Calculated properties

r²SCAN+rVV10 run on MoOCl4 on clean Co(0001), undissociated, 1.19 molecules/nm² (remark: at best metastable, as a reacted form is lower in r2SCAN+rVV10) finished: shortest Mo-Co bond length between adsorbate and surface = 2.44 Å, shortest Cl-Co bond length between adsorbate and surface = 2.35 Å, shortest O-Co bond length between adsorbate and surface = 1.97 Å, largest change in Mo–Cl bond distance upon adsorption = 0.375 Å, largest change in Mo–O bond distance upon adsorption = 0.268 Å
rev-vdW-DF2 run on adsorbed MoO2Cl2 on clean CoSi2(111) with a Si–Co–Si triple layer as the outermost layer, undissociated, 0.91 molecules/nm² (remark: partly dissociated, with a bond stretched by over 18%) finished: shortest Mo-Co bond length between adsorbate and surface = 2.56 Å